Q: What does ωB97M-V//ωB97X-D3(BJ) give for the gas-phase dissociative ionization e⁻ + GaMe2Br → GaMe2⁺ + Br + 2 e⁻ (remark: not checked against measurements)?
A: The thermodynamic energy threshold E$_{thr}$ at 0 K is 9.94 eV.

Task: estimate the scalar-relativistic ωB97M-V result for a free pair of neutral palladium and gold atoms (lowest state found, E(AB) − E(A) − E(B)) (remark: not checked against measurements).
Answer: interaction potential at an internuclear distance of 0.4 Å 8109.9 eV, interaction potential at an internuclear distance of 0.45 Å 5635.8 eV, interaction potential at an internuclear distance of 0.5 Å 4032.6 eV, interaction potential at an internuclear distance of 0.6 Å 2216.3 eV, interaction potential at an internuclear distance of 0.7 Å 1275.0 eV and interaction potential at an internuclear distance of 0.8 Å 746.1 eV

Task: estimate the ωB97M-V//ωB97X-D3(BJ) result for gaseous NbH⁻ (quartet, anion of: niobium monohydride) (remark: a ground state's spin is unsure).
Answer: sextet energy relative to the quartet (without ZPE) 0.14 eV

Q: What does ωB97X-D3(BJ) give for gaseous BOCl2 (name: dichlorooxoboron)?
A: The distance between the boron and oxygen atoms is 1.338 Å, the distance from central B to ligand Cl is 1.745 Å, the Cl-B-Cl bond angle is 124 deg and the Cl–B–O interatomic angle is 118 deg.

Task: estimate the HSEsol result for Cd on Si's site in α-quartz SiO2 in P3221 (in its lowest form at each charge) (remark: not checked against measurements).
Answer: lowest principal elastic dipole moment at charge -2 and E$_F$ = E$_v$ (positive sign: defect expands the lattice) 0.3 eV, intermediate principal component of the defect elastic dipole in charge state -2, Fermi energy at the valence-band maximum, positive for a defect that expands the host 1.7 eV and maximum eigenvalue of the elastic dipole tensor P$_{ij}$ for q = -2 and E$_F$ = E$_{VBM}$ (positive = expansive) 10.3 eV

Task: estimate the ωB97M-V/SMD//B3LYP-D4 with no outer waters result for the aqueous species C$_5$H$_9$NO$_2$ (singlet, protonated at amine N; ligand, in any protonation state: L-prolinate).
Answer: highest occupied orbital eigenvalue ε$_H$ -9.943 eV, LUMO level (possibly a diffuse orbital) 1.042 eV, implicit solvation energy -148.9 kJ mol⁻¹ and magnitude of the dipole moment 14.95 D

Q: What does HSE06 on r2SCAN geometries give for a Zn atom (with a share of the trapped electrons; neighbours O at 2.04, 2.11, 2.29 and 2.44 Å; nearest metal Ga at 2.44 Å; 5.19 Å from the defect) at an O vacancy holding one H (charge -1; as H on metal; the missing O was bonded to 2 Ga and 1 Zn; nearest metals Ga at 1.8 Å, Zn at 1.9 Å, Ga at 2.7 Å, Ga at 3.1 Å and Ga at 3.4 Å) in amorphous oxide with a metal composition of In:Ga:Zn = 1:1:4 (remark: such values missed their lab check; a learned potential made the glass; it may ionize in a larger cell; metals trap two of the electrons, and in HSE06 such forms are almost never as stable as charge +1; the sign means little, as η is near 1)?
A: The nuclear quadrupole coupling constant C_Q of ⁶⁷Zn is -18.0 MHz and the quadrupolar asymmetry is 0.79.

Task: estimate the ωB97M-V//ωB97X-D3(BJ) result for the gas-phase dissociative electron attachment e⁻ + Ti(tBu)Cl3 → Ti(tBu)Cl2 + Cl⁻ (remark: not checked against measurements).
Answer: thermodynamic energy threshold E$_{thr}$ at 0 K 0.56 eV

Q: What does transition-state theory on optB88-vdW//r2SCAN+rVV10 give for the reaction AlMe2(OiPr) → AlMe(OiPr)* + Me* (AlMe2(OiPr) = isopropoxodimethylaluminium) at a full inhibitor layer of acetic acid (bound by AcOH → C2H3O2* + ½ H2; 7.4 per nm²) on bare tungsten(110) (1.48 nm² supercell, gas pressure 10 Pa) (remark: not checked against measurements; from a constrained structure, not a true saddle; the inhibitors move aside, over an unknown barrier; with estimated vibrations)?
A: The log10 of the surface reaction rate constant relative to the adsorbed state, k in s⁻¹, T = 250 °C is -56.5.

Q: What does rev-vdW-DF2//r2SCAN+rVV10 give for an inhibitor layer of benzaldehyde (bound by benzaldehyde → C7H5O* + ½ H2) on bare Ru(0001) (1.57 nm² cell) (remark: r2SCAN+rVV10 missed its lab check on layers' densities and losses)?
A: The θ$_{sat}$, until sites run out or further molecules gain over 2.0 eV less than the first is 2.5 molecules per nm².

Q: What does HSE06 on r2SCAN geometries give for an O atom (bonded to 2 In, 1 Ga and 1 Zn at 1.86 to 2.20 Å) in amorphous oxide with a metal composition of In:Ga:Zn = 3:1:2 (defect-free, melt-quenched sample 2) (remark: such values missed their lab check; a learned potential made the glass)?
A: The ¹⁷O QCC (C_Q) is -2.40 MHz.

Q: What does r2SCAN ΔSCF on r2SCAN+rVV10 geometries give for an N atom (bonded to O and Co, and to Si of the surface) of intact adsorbed Co(CO)3(NO) on p(2×2) asymmetric-dimer reconstruction of clean Si(100) (θ = 0.85 nm⁻²) (remark: not checked against measurements; less sure, as electrons probably drifted into a level that the hole pulls down)?
A: The N 1s core-level shift with respect to the N atom bound to O and Co in gaseous Co(CO)$_3$(NO) is -5.56 eV and the final-state (screening) part of the N 1s shift (relative to N bonded to O and Co in gaseous Co(CO)3(NO)) is -2.55 eV.

Task: estimate the transition-state theory on rev-vdW-DF2//r2SCAN+rVV10 result for the reaction O-H* + HfI4 → O-HfI3* + HI at a full inhibitor layer of ethanol (bound by EtOH + OH* → C2H5O* + H2O; 5.9 per nm²), less one molecule per cell, on amorphous HfO$_2$ with 6.7 OH/nm² (1.19 nm² supercell, gas pressure 10 Pa) (remark: not checked against measurements; a lower path may exist; an unconfirmed saddle; one patch of a glass that a learned potential made; with estimated vibrations).
Answer: log₁₀ of the net reaction rate per surface site (s⁻¹) at 150 °C, side reactions ignored -11.9, log₁₀ of the net reaction rate per surface site (s⁻¹) at 250 °C, side reactions ignored -10.0 and log₁₀ of the net reaction rate per surface site (s⁻¹) at 350 °C, side reactions ignored -8.7

Task: estimate the r2SCAN+rVV10 result for one H2 molecule in borosilicate glass (BSG) with 4 B atoms per 15 Si atoms (Si$_{30}$B$_8$O$_{72}$ cell) (lowest-energy interstitial site of one cell, centre 2.86 Å from the nearest pristine host atom, shortest contact with the host H···O 2.61 Å, static configuration) (remark: the glass is a bond-switching model).
Answer: highest harmonic eigenfrequency of the guest with the glass immobilised 4360 1/cm, 2nd highest harmonic frequency of the guest (host atoms fixed) 360 1/cm, harmonic vibrational frequency of the guest's 3rd highest mode with the glass atoms frozen 270 1/cm, 4th highest harmonic vibrational wavenumber of the guest in the rigid glass 240 1/cm and 5th highest harmonic vibrational wavenumber of the guest in the rigid glass 150 1/cm

Q: What does DFT (r2SCAN) give for an O atom (bonded to 2 Ga and 1 Zn; 3.88 Å from the defect) at an O vacancy holding one H (charge -1; as H on metal; the missing O was bonded to 2 In and 1 Zn; nearest metals In at 2.0 Å, In at 2.1 Å, Zn at 2.4 Å, Ga at 2.8 Å and Ga at 2.9 Å) in InGaZnO$_4$ in the amorphous state (remark: not checked against measurements; a learned potential made the glass; metals trap two of the electrons, and in HSE06 such forms are almost never as stable as charge +1; without the cell's charged background, about 0.2 eV higher per unit of positive charge; with the core hole its sign may differ)?
A: The initial-state ΔBE(O 1s) vs. the O mean in the defect-free film is 0.12 eV and the O 1s binding energy shift in the initial-state approximation, relative to the same atom without the defect is 0.02 eV.

Q: What does DFT (r2SCAN) give for V substituted at the Ta position in non-crystalline Ru$_{50}$Ta$_{50}$ (arithmetic mean over sites) (remark: this method missed its lab check; a learned potential made the glass; only 1 site gave a value; sites were chosen for an easy hop of the host's atom)?
A: The vacancy-hop activation energy relative to Ta self-diffusion (migration barrier difference minus binding energy) is -0.49 eV.

Q: What does scalar-relativistic PBE0 give for a free pair of neutral fluorine and lanthanum atoms (energies in the center-of-mass system, classical scattering by the repulsive branch of the lowest state identified) (remark: not checked against measurements)?
A: The diffusion cross-section Q⁽¹⁾ at E = 100 eV is 3.11 Å², the diffusion cross-section Q⁽¹⁾ at E = 300 eV is 1.98 Å² and the diffusion cross-section Q⁽¹⁾ at E = 1000 eV is 0.994 Å².

Q: What does ωB97X-D3(BJ) give for gaseous SnEt4⁺ (doublet, cation of: tetraethyltin)?
A: The E$_{ZPE}$ is 7.061 eV.

Q: What does DFT-PBEsol give for Sc-substituted wurtzite GaN (41.7% cation-site substitution) ((0001) film, -1% biaxial strain, Ga$_{28}$Sc$_{20}$N$_{48}$ SQS cell, homogeneous polarization switching via the h-BN-like structure)?
A: The switched charge density along c divided by two (P$_s$) is 117.4 μC cm⁻².

Q: What does r2SCAN+rVV10//rev-vdW-DF2 give for the reaction Cu(C2H5)* + H* → Cu* + C2H6* on Al-terminated θ-CuAl2(001) (remark: the same calculation in rev-vdW-DF2 missed its lab check; a lower minimum lies just before the saddle)?
A: The activation barrier with respect to the separately adsorbed reactants is 0.53 eV.

Task: estimate the transition-state theory on rev-vdW-DF2//r2SCAN+rVV10 result for the reaction RuCp2 → C10H9Ru* + H* (by C-H scission, on the surface's metal atoms; RuCp2 = bis(cyclopentadienyl)ruthenium) at a full inhibitor layer of acetic acid (bound by AcOH → C2H3O2* + ½ H2; 5.6 per nm²), less one molecule per cell, on bare TiN(100) (1.78 nm² cell, gas at 10 Pa) (remark: not checked against measurements; from a constrained structure, not a true saddle; with estimated vibrations).
Answer: activation energy of the reaction from the adsorbed state, from the local Arrhenius slope at 250 °C 1.40 eV, log10 of the surface reaction rate constant relative to the adsorbed state, k in s⁻¹, T = 250 °C -0.7 and log10 of the reaction probability at 250 °C -10.1

Q: What does r2SCAN+rVV10 give for HfCp(NMe2)3 adsorbed on bare Pt(111) (molecularly adsorbed at 0.94 per nm²) (remark: this method missed its lab check)?
A: The electronic adsorption energy ΔE$_{ads}$, exothermic negative is -3.34 eV.

Task: estimate the r2SCAN+rVV10 + transition-state theory with a kT/h prefactor result for a regular Si-O bond near the interface of HfO2/SiO2 on Si0.75Ge0.25(001) strained to Si (0.5 Å into the amorphous SiO2 from interface 1, the upper (001) face of Si0.75Ge0.25 against SiO2, total charge 0, reaction: Si-O + NH3 → Si-NH2 + H-O) (remark: one path at one site in one model; not checked against measurements).
Answer: order of magnitude, log10(k/s⁻¹), of the forward rate with zero-point vibrational energy correction at 125 °C -24.7 and order of magnitude, log10(k/s⁻¹), of the forward rate with zero-point vibrational energy correction at 400 °C -9.1

Task: estimate the B2GP-PLYP-D3(BJ)//ωB97X-D3(BJ) result for the gas-phase DEA reaction CoCl$_2$Br + e⁻ → CoClBr⁻ + Cl (remark: not checked against measurements).
Answer: thermodynamic energy threshold E$_{thr}$ at 0 K -1.09 eV

Q: What does DFT (r2SCAN) give for the O vacancy (V$_{\mathrm{O}}$) in zircon-type ZrSiO$_4$ (charge +2, atom: Zr with 7 O at 2.01 to 2.29 Å, 2.3 Å from the defect)?
A: The Zr Bader charge q (ground state) is 2.72 e and the defect-induced change in the Bader charge on zirconium is -0.03 e.

Task: estimate the DFT-PBEsol result for polar orthorhombic ZrO$_2$ with Ce substituting for 3.12% of the cations (zero stress, one Zr$_{31}$CeO$_{64}$ SQS supercell, coherent switching, oxygen moving across the cation planes, Pbcm pathway) (remark: the same calculation in r2SCAN+rVV10 missed its lab check; real films switch at far lower fields).
Answer: intrinsic coercive field for forward switching, from the steepest slope of the energy path 14.1 MV/cm and E$_c$,int from the path's maximum slope, backward direction 14.1 MV/cm

Task: estimate the vdW-DF2 result for SiH2(NHtBu)2 adsorbed on bare Co(0001) (molecularly adsorbed at 0.68 per nm²) (remark: at best metastable, as a reacted form is lower in r2SCAN+rVV10).
Answer: shortest adsorbate–surface Si–Co distance 2.34 Å

Task: estimate the DFT (r2SCAN) result for an In atom (bonded to 5 O; 3.75 Å from the defect) at an O vacancy (charge +2; the missing O was bonded to 1 In and 3 Zn; nearest metals Zn at 2.2 Å, Zn at 2.6 Å, In at 2.7 Å, Zn at 2.7 Å and Zn at 3.3 Å) in amorphous oxide with a metal composition of In:Ga:Zn = 3:1:1 (remark: such values missed their lab check, which had only other elements; a learned potential made the glass).
Answer: quadrupole coupling constant C_Q of ¹¹⁵In 191 MHz and quadrupolar asymmetry 0.63

Q: What does HSE06-D3(BJ)//r2SCAN+rVV10 give for a neutral Ga atom on Ge's site in hydrogen-terminated Ge(111) surface (periodic surface cell, 1.25 nm²) (remark: r2SCAN+rVV10 missed its lab check)?
A: The segregation energy from the eighth atomic layer to the top atomic layer (negative if favourable) is 0.23 eV, the segregation energy from the eighth atomic layer to the second atomic layer (negative if favourable) is 0.13 eV, the segregation energy from the eighth atomic layer to the third atomic layer (negative if favourable) is 0.03 eV, the segregation energy from the eighth atomic layer to the fourth atomic layer (negative if favourable) is 0.03 eV and the segregation energy from the eighth atomic layer to the top atomic layer, with that site's H gone to the gas as ½ H2 (negative if favourable) is 0.07 eV.

Q: What does PBE0-D3(BJ)/SMD//B3LYP-D4 with no outer waters give for the aqueous conversion of [ReO2Cl2(OH)(H2O)] (distorted octahedral, singlet) to [ReO2Cl2(OH)] (trigonal bipyramidal, singlet) (balanced by liquid water) (remark: not checked against measurements)?
A: The standard Gibbs free energy change at 25 °C is 15.9 kJ mol⁻¹.

Task: estimate the PBE0-D3(BJ) result for gaseous [InCl2(SH)]2.
Answer: In-Cl bond distance, center to ligand 2.314 Å, In-S bond distance, center to ligand 2.557 Å, IAO atomic charge at the In centre 0.84 e, Bader charge of the central In atom 1.54 e and through-space distance between the two central atoms 3.498 Å

Task: estimate the transition-state theory on r2SCAN+rVV10 (no better than guessing on published processes) result for the initial uptake of HfCl4 after the inhibitor (dimethylamino)trimethylsilane (100 Pa; a full layer wherever it stays) on adsorbate-free Cu(111) against model SiOCH (methylated a-SiO$_2$, 2.8 Si-bound CH$_3$ and 1.4 OH per square nanometre) (10 Pa precursor partial pressure) (remark: this method missed its lab check on sticking probabilities; first steps on ideal surfaces, not a film's selectivity; one patch of a glass that a learned potential made; the limits are for a further step that takes 1 s or no time; the slab may have a lower form; this approach missed its lab check on selectivity).
Answer: lower bound on the base-10 logarithm of the uptake rate on Cu(111) relative to SiOCH at 150 °C 3.3, lower bound on the base-10 logarithm of the uptake rate on Cu(111) relative to SiOCH at 250 °C 0.3, lower bound on the base-10 logarithm of the uptake rate on Cu(111) relative to SiOCH at 350 °C -1.7, upper estimate of log10 of the uptake rate on Cu(111) relative to SiOCH at 150 °C 6.3, upper estimate of log10 of the uptake rate on Cu(111) relative to SiOCH at 250 °C 5.8 and upper estimate of log10 of the uptake rate on Cu(111) relative to SiOCH at 350 °C 5.5